Simulation summary

When the Mo(321) surface with adsorbed Mo(acac)2 (acac: acetylacetonate) is calculated with rev-vdW-DF2, the longest Mo-O bond length within the adsorbate is 2.12 Å and the longest C-O bond length within the adsorbate is 1.45 Å.
We ran rev-vdW-DF2 on MoO(OH)Br2 adsorbed on Si-terminated tetragonal MoSi2(112) (remark: the surface itself rearranges) and found that its longest Mo-O bond length within the adsorbate is 2.32 Å and its O-H bond length within the adsorbate is 0.99 Å.